Calculated properties

PBEsol predicts that HfWTi2O8 (space group Cmmm) has a lowest optical phonon at the zone centre (negative if imaginary) of 92.47 cm⁻¹.
SevenNet-l3i5 (machine-learned potential) predicts that the (11-20) facet of SrAg2Zn (space group R3m) (9.1 Å thick film) has a surface energy of 0.51 J/m².
PET-MAD-S 1.6 (machine-learned potential) gives BaAgGaGe2 (space group I-4m2) a bulk modulus of 55 GPa.
HSE06+D3 predicts that MgPSe3 (space group R-3) (remark: doubtful: differences from other cells or methods may come from unequal k-meshes, smearings or other settings) has a hole mass (harmonic mean over directions) of 0.808 m_e.
HSE06 predicts that SnGeSe2 (space group P21/m) has a calculated band gap of 1.18 eV.
r²SCAN+rVV10 predicts that a neutral Se_i center in Pb5S3SeTe (space group Imm2) (30 atoms per supercell, pure elements as reference) has a formation energy of 1.20 eV.
TASK gives DyBiV2O8 (space group I-4m2) a largest spin moment on one atom of 4.834 μB.
r²SCAN+rVV10 predicts that the (100) facet of VNi5 (space group Cmmm) (7.0 Å thick film) has a work function of 4.89 eV.
HSE06 predicts that Al substituting for B (6-fold site) in Nb7Ru6B8 (space group P6/m) (1 in 16) has a substitution energy of 1.19 eV.
r2SCAN predicts that PtAu5Zn2 (space group R3m) (intermediate pair) (remark: doubtful) has a density of states within about 0.4 eV of the Fermi level of 0.326 states/eV per atom and an interaction energy of the pair (negative for attraction) of 0.235 eV.
SOGGA11 gives a neutral As_Sb center (site 3 of 3) in InGa3AsSb3 (space group Pmm2) (32 atoms per supercell, pure elements as reference) (remark: doubtful: it includes the strain energy of another functional's geometry) a formation energy of -0.42 eV.
BEEF-vdW predicts that Sr3Pd4Sn7 (space group P-1) has a density of states within about 0.4 eV of the Fermi level of 0.454 states/eV per atom.
r2SCAN predicts that a Pb_Ga center (next to 1 P and 3 Sb) in InGa4P2Sb3 (space group Cm) (1 out of 12) has a substitution energy of 1.57 eV.
PBEsol predicts that Cu2NiAsS4 (space group I-42m) has a lowest optical phonon at the zone centre (negative if imaginary) of 88.80 cm⁻¹.
PBEsol gives Sr3CaAu2P2 (space group Cm) (remark: doubtful: it relaxed to a cell whose proportions differ from the given one's by over 8%) a mean electron effective mass of 0.41 electron masses.
r²SCAN-L predicts that a neutral V_Sc center in Sc2IrCrO8 (space group Cmmm) (supercell of 24 atoms) has a density of states within about 0.4 eV of the Fermi level of 0.385 states/eV per atom, a spin polarisation near the Fermi level of -13.23 %, a net spin moment of the cell of 1.03 μB and a largest spin moment on one atom of 1.372 μB.
r²SCAN+rVV10 gives a Ta_Ti center in inverse spinel cobalt orthotitanate (space group Imma) (1 out of 4) (remark: not the ground state) a calculated widest gap near the Fermi level of 0.355 eV and a calculated gap between filled and empty levels of 0.000 eV.
MACE-MPA-0 (machine-learned potential) predicts that Ta4V4FeCo3 (space group P422) has a bulk modulus of 185 GPa.
PBEsol predicts that a neutral V_Sr center in Sr2Ag4SbAs3 (space group P-4m2) (supercell of 30 atoms) has a density of states within about 0.4 eV of the Fermi level of 0.319 states/eV per atom.
rVV10 gives a neutral V_S center (next to 2 Nb and 1 Ta) in Ta2NbMoS8 (space group Pmm2) (supercell of 24 atoms) a density of states within about 0.4 eV of the Fermi level of 0.454 states/eV per atom.
OFR2 gives N substituting for O (site 1 of 2) in Cu4O3 (space group I41/amd) (16.7% N) a density of states within about 0.4 eV of the Fermi level of 0.398 states/eV per atom, a net spin moment of the cell of 0.000 μB and a largest spin moment on one atom of 0.000 μB.
HSE06 gives an In_Si center (site 2 of 2) in MgBeSi2As4 (space group I-4) (1 out of 10) (remark: doubtful: it includes the strain energy of another functional's geometry) a substitution energy of 0.61 eV.
PET-OMat-S (machine-learned potential) predicts that the (101) surface of CaZr4Zn5 (space group P4/mmm) (13.2 Å film) has a surface energy of 1.35 J/m².
r²SCAN+D3(BJ) predicts that a Sb_Se center (site 1 of 7) in TaMo3Se7Te (space group P1) (1 out of 14) has a lattice constant a of 3.395 Å, a lattice constant b of 5.874 Å, a lattice constant c of 13.35 Å, a mean distance from the doped site to its 3 nearest neighbours of 2.717 Å and a change in volume per atom of 0.205 %.